DFT results

compound; symmetry; functional; refractive index n (λ → ∞); ε_∞; refractive index at 589 nm; birefringence Δn at long wavelengths; birefringence Δn at 589 nm; absorption threshold for vertical transitions at α = 1 μm⁻¹ [eV]
Hf2TiS6; C2/m; r2SCAN+rVV10 shifted to the HSE06 gap; 3.02; 9.14; 3.77; 0.497; 0.810; 1.49